compound & theory & remark & electronic energy change of the reaction, ΔE [eV] & Gibbs free energy change at 200 °C for gaseous reactants and products each at 1 bar [eV] & Gibbs free energy change at 300 °C for gaseous reactants and products each at 1 bar [eV] & Gibbs free energy change at 400 °C for gaseous reactants and products each at 1 bar [eV] \\
\hline
the reaction Ti(CH3)2Cp2(g) + 4 SiH3Cl(g) → TiSi2(s) + 2 SiCl2(g) + 6 C2H4(g) + 2 H2(g) & r²SCAN+rVV10//rev-vdW-DF2 & this method missed its lab check, putting depositions too far uphill & 4.25 & 0.79 & 0.04 & -0.70 \\